When La3N2Se in P-3m1 is calculated with DFT-r2SCAN, the plasma energy ħω_p is 3.12 eV, the v_F,rms is 5.90 ×10⁵ m/s, the ρλ is 30.0 ×10⁻¹⁶ Ω m², the plasma frequency along the direction where it is lowest is 0.95 eV, the highest plasma frequency ω_p in any direction is 3.76 eV and the ρ × λ (best axis) is 20.7 ×10⁻¹⁶ Ω m².
When HfZr2Sn in P4/mmm is calculated with DFT-r2SCAN, the plasma energy ħω_p is 3.74 eV, the v_F,rms is 3.62 ×10⁵ m/s, the ρλ is 13.7 ×10⁻¹⁶ Ω m², the plasma frequency along the direction where it is lowest is 3.69 eV, the highest plasma frequency ω_p in any direction is 3.84 eV and the ρ × λ (best axis) is 13.1 ×10⁻¹⁶ Ω m².
We ran DFT-r2SCAN on ScPd6Bi in P4/mmm and found that its plasma energy ħω_p is 3.31 eV, its v_F,rms is 5.51 ×10⁵ m/s, its ρλ is 27.4 ×10⁻¹⁶ Ω m², its plasma frequency along the direction where it is lowest is 3.30 eV, its highest plasma frequency ω_p in any direction is 3.34 eV and its ρ × λ (best axis) is 25.6 ×10⁻¹⁶ Ω m².
When bismuth in Cmmm is calculated with r2SCAN+rVV10, the plasma energy ħω_p is 9.47 eV, the v_F,rms is 15.6 ×10⁵ m/s, the ρλ is 8.93 ×10⁻¹⁶ Ω m², the plasma frequency along the direction where it is lowest is 5.85 eV, the highest plasma frequency ω_p in any direction is 11.05 eV and the ρ × λ (best axis) is 6.76 ×10⁻¹⁶ Ω m².